When gaseous MnOF (name: fluorooxomanganese) is calculated with ωB97M-V//ωB97X-D3(BJ) (remark: spin-contaminated), the cation relaxation energy (E_relaxed − E_neutral geometry) is -0.27 eV and the anion relaxation energy (E_relaxed − E_neutral geometry) is -0.13 eV.
We ran ωB97M-V//ωB97X-D3(BJ) on gaseous Pd(CO)4 (name: tetracarbonylpalladium) and found that its cation relaxation energy (E_relaxed − E_neutral geometry) is -0.97 eV.
When gaseous BCl2(O2CH) (name: dichloro(formato)borane) is calculated with ωB97M-V//ωB97X-D3(BJ), the cation relaxation energy (E_relaxed − E_neutral geometry) is -0.96 eV.
When gaseous i-C3F7I (name: heptafluoro-2-iodopropane) is calculated with ωB97M-V//ωB97X-D3(BJ), the cation relaxation energy (E_relaxed − E_neutral geometry) is -0.18 eV and the anion relaxation energy (E_relaxed − E_neutral geometry) is -1.48 eV.
We ran ωB97M-V//ωB97X-D3(BJ) on gaseous InH2(OH2) (name: aquadihydridoindium) and found that its cation relaxation energy (E_relaxed − E_neutral geometry) is -1.27 eV and its anion ΔE_relax (neutral geometry → loosely bound fragments) is -0.99 eV.
We ran ωB97M-V//ωB97X-D3(BJ) on gaseous ZrF4(PMe3) (name: tetrafluoro(trimethylphosphine)zirconium) and found that its cation relaxation energy (E_relaxed − E_neutral geometry) is -1.39 eV.
When gaseous ReBr (name: rhenium monobromide) is calculated with ωB97M-V//ωB97X-D3(BJ) (remark: a ground state's spin is unsure), the cation relaxation energy (E_relaxed − E_neutral geometry) is -0.26 eV and the anion relaxation energy (E_relaxed − E_neutral geometry) is -0.05 eV.
When gaseous Zn(dmae) (name: (2-dimethylaminoethoxo)zinc) is calculated with ωB97M-V//ωB97X-D3(BJ) (remark: the ion is at best metastable), the cation relaxation energy (E_relaxed − E_neutral geometry) is -0.42 eV.
When gaseous TaCl4(OPh) (name: tetrachloro(phenoxo)tantalum) is calculated with ωB97M-V//ωB97X-D3(BJ), the cation relaxation energy (E_relaxed − E_neutral geometry) is -0.60 eV and the anion relaxation energy (E_relaxed − E_neutral geometry) is -0.70 eV.
We ran ωB97M-V//ωB97X-D3(BJ) on gaseous CBrI3 (name: bromotriiodomethane) and found that its cation relaxation energy (E_rearranged − E_neutral geometry) is -0.24 eV and its anion relaxation energy (E_relaxed − E_neutral geometry) is -0.54 eV.
When gaseous TiCpF3 (name: (cyclopentadienyl)trifluorotitanium) is calculated with ωB97M-V//ωB97X-D3(BJ), the cation relaxation energy (E_relaxed − E_neutral geometry) is -0.49 eV and the anion relaxation energy (E_relaxed − E_neutral geometry) is -0.74 eV.
We ran ωB97M-V//ωB97X-D3(BJ) on gaseous SiFBr2 (name: dibromofluorosilyl radical) and found that its cation relaxation energy (E_relaxed − E_neutral geometry) is -1.25 eV and its anion relaxation energy (E_relaxed − E_neutral geometry) is -0.97 eV.
We ran ωB97M-V//ωB97X-D3(BJ) on gaseous TiCpF2 (name: (cyclopentadienyl)difluorotitanium) and found that its cation relaxation energy (E_relaxed − E_neutral geometry) is -0.16 eV.
We ran ωB97M-V//ωB97X-D3(BJ) on gaseous Ag(PMe3) (name: (trimethylphosphine)silver) and found that its cation relaxation energy (E_relaxed − E_neutral geometry) is -0.08 eV and its anion ΔE_relax (neutral geometry → loosely bound fragments) is -0.85 eV.
When gaseous PFCl2 (name: dichlorofluorophosphine) is calculated with ωB97M-V//ωB97X-D3(BJ), the cation relaxation energy (E_relaxed − E_neutral geometry) is -0.67 eV.
When gaseous ZnI2 (name: zinc diiodide) is calculated with ωB97M-V//ωB97X-D3(BJ), the cation relaxation energy (E_relaxed − E_neutral geometry) is -0.10 eV and the anion relaxation energy (E_relaxed − E_neutral geometry) is -0.96 eV.